* O vacancy defect near the interface of an amorphous SiO2 film with a β-Ga2O3(-201) substrate, 6.1 Å into the β-Ga2O3 from interface 1, total charge 0, reaction: the O vacancy + H2 → 2 H on its cations: HISS (remark: one path at one site in one model; the H2 is bound to the site; not checked against measurements) energy of the initial state relative to the neutral site alone and H2 in the gas 2.55 eV, energy of the transition state relative to the neutral site alone and H2 in the gas 2.61 eV, energy of the final state relative to the neutral site alone and H2 in the gas 0.56 eV
* regular Si-O bond near the interface of SiO2 on relaxed Si0.25Ge0.75(001), 0.4 Å into the Si0.25Ge0.75 from interface 1, total charge 0, reaction: Si-O + H2 → Si-H + H-O: HSE06 (remark: one path at one site in one model; not checked against measurements) energy of the initial state relative to the neutral site alone and H2 in the gas 0.18 eV, energy of the transition state relative to the neutral site alone and H2 in the gas 2.33 eV
* an O vacancy near the interface of SiO2 on the polar faces of 4H-SiC, 1.2 Å into the amorphous SiO2 from interface 2, the C face, (000-1), of 4H-SiC against SiO2, total charge 0, reaction: among the atoms of Si-Si + H2, a step that breaks H-H and forms Si-H and Si-H: r2SCAN (remark: one path at one site in one model; not checked against measurements) energy of the initial state relative to the neutral site alone and H2 in the gas -0.02 eV, energy of the final state relative to the neutral site alone and H2 in the gas -2.04 eV
* an O vacancy near the interface of HfO2 on Si(001), 1.1 Å into the amorphous HfO2 from interface 1, the upper (001) face of Si against HfO2, total charge 0, reaction: the O vacancy + H2 → 2 H on its cations: HSE06 (remark: one path at one site in one model; the bonds that change differ from those named; an end point may not be fully relaxed; the reactants have a lower arrangement; not checked against measurements) energy of the initial state relative to the neutral site alone and H2 in the gas 0.45 eV
* O vacancy near the interface of orthorhombic HfO2(100) on amorphous SiO2, 5.0 Å into the amorphous SiO2 from interface 1, total charge 0, reaction: Si-Si + H2 → Si-H + H-Si: HISS (remark: one path at one site in one model; may include a change elsewhere in the stack; not checked against measurements) energy of the initial state relative to the neutral site alone and H2 in the gas 0.03 eV, energy of the transition state relative to the neutral site alone and H2 in the gas 2.27 eV, energy of the final state relative to the neutral site alone and H2 in the gas -0.75 eV
* an O vacancy near the interface of Al2O3 on cation-terminated In0.5Ga0.5As(001), 2.0 Å into the amorphous Al2O3 from interface 1, the upper cation-terminated (001) face of In0.5Ga0.5As against Al2O3, total charge 0, reaction: the O vacancy + H2 → 2 H on its cations: HSE06 (remark: one path at one site in one model; not checked against measurements) energy of the initial state relative to the neutral site alone and H2 in the gas 0.07 eV, energy of the transition state relative to the neutral site alone and H2 in the gas 0.76 eV, energy of the final state relative to the neutral site alone and H2 in the gas -1.04 eV
* SiO2/Si(110) interface with a nearby oxygen vacancy, 2.6 Å into the amorphous SiO2 from interface 1, total charge 0, reaction: Si-Si + H2 → Si-H + H-Si: r2SCAN+rVV10 (remark: one path at one site in one model; may include a change elsewhere in the stack; not checked against measurements) energy of the initial state relative to the neutral site alone and H2 in the gas -0.07 eV, energy of the transition state relative to the neutral site alone and H2 in the gas 2.10 eV, energy of the final state relative to the neutral site alone and H2 in the gas -0.82 eV